We ran r2SCAN+D3(BJ) on strontium peroxide (SrO<sub>2</sub>) (Pa-3) and found that its lowest zone-center optical phonon frequency (negative if imaginary) is 73.02 1/cm, its average high-frequency dielectric constant is 2.974, its isotropically averaged refractive index n(λ → ∞) is 1.724 and its Δn (n<sub>e</sub> − n<sub>o</sub>) is 0.000.
We ran GGA-PBEsol on Ca2LaTaO6 (C2/m) and found that its lowest zone-center optical phonon frequency (negative if imaginary) is -38.64 1/cm, its average high-frequency dielectric constant is 4.510 and its isotropically averaged refractive index n(λ → ∞) is 2.124.
When HfPt2Ga (P63/mmc) (on the lattice of TiPt2Ga) is calculated with r²SCAN, the lowest zone-center optical phonon frequency (negative if imaginary) is 68.61 1/cm.
We ran r²SCAN on TiFeNiSi2 (I-4m2) and found that its lowest zone-center optical phonon frequency (negative if imaginary) is 162.3 1/cm.
We ran r²SCAN on Cd<sub>5</sub>S<sub>4</sub>Se (R3m) (under 6 GPa) and found that its lowest zone-center optical phonon frequency (negative if imaginary) is 17.41 1/cm.
We ran PET-MAD-S 1.6 (machine-learned potential) on CdAg<sub>2</sub>GeSe<sub>2</sub>Te<sub>2</sub> (C2) (uniaxial strain ε = -0.5% along [010]) and found that its lowest zone-center optical phonon frequency (negative if imaginary) is 29.27 1/cm.
When Al<sub>2</sub>RuCa (P4/mmm) is calculated with SOGGA11, the lowest zone-center optical phonon frequency (negative if imaginary) is 127.1 1/cm.
We ran GFN1-xTB (tight binding) on Nb (Fddd) (at 3 GPa) and found that its lowest zone-center optical phonon frequency (negative if imaginary) is 26.55 1/cm.
We ran GGA-PBEsol on Sc<sub>4</sub>SiGeS<sub>2</sub> (I-4m2) and found that its lowest zone-center optical phonon frequency (negative if imaginary) is 113.5 1/cm, its basal-plane ρ<sub>e</sub>-ph at 300 K is 22.87 μΩ-cm, its phonon resistivity ρ<sub>ph</sub> parallel to c at T = 300 K is 24.19 μΩ-cm, its EPC constant λ is 0.158 and its electron mean free path at 300 K is 14.86 nm.
We ran GGA-PBEsol on titanium orthosilicate (TiSiO<sub>4</sub>) (C222<sub>1</sub>) and found that its lowest zone-center optical phonon frequency (negative if imaginary) is 20.04 1/cm, its average high-frequency dielectric constant is 2.598 and its isotropically averaged refractive index n(λ → ∞) is 1.612.
When Cu<sub>3</sub>WTi<sub>4</sub> (P4/mmm) is calculated with GGA-PBEsol, the lowest zone-center optical phonon frequency (negative if imaginary) is 74.98 1/cm.
We ran PET-OMat-S (machine-learned potential) on GaAl4P4Sb (R3m) and found that its lowest zone-center optical phonon frequency (negative if imaginary) is 49.94 1/cm, its Tr(κ<sub>L</sub>)/3 at 300 K is 21.72 W/m·K, its phonon thermal conductivity κ<sub>ph</sub> in the plane normal to c at 300 K is 28.30 W/m·K, its κ<sub>L</sub>,c(300 K) is 8.543 W/m·K and its isotopically pure lattice thermal conductivity κ<sub>pure</sub> at 300 K, averaged over x, y and z is 22.02 W/m·K.
We ran WC on L12 YAl<sub>3</sub> and found that its lowest zone-center optical phonon frequency (negative if imaginary) is 179.6 1/cm.
When Zn<sub>2</sub>Be<sub>2</sub>TeS<sub>3</sub> (Cm) is calculated with r²SCAN, the lowest zone-center optical phonon frequency (negative if imaginary) is 74.38 1/cm.
When ZnBeGe<sub>2</sub>As<sub>4</sub> (I-4) (strained +6.75% in shear between [100] and [001]) is calculated with PET-MAD-S 1.6+D3(BJ) (machine-learned potential), the lowest zone-center optical phonon frequency (negative if imaginary) is 91.20 1/cm.
When Rh<sub>2</sub>Pd (Immm) is calculated with GGA-PBEsol, the lowest zone-center optical phonon frequency (negative if imaginary) is 142.1 1/cm, the EPC constant λ is 0.422 and the electron mean free path at 300 K is 4.931 nm.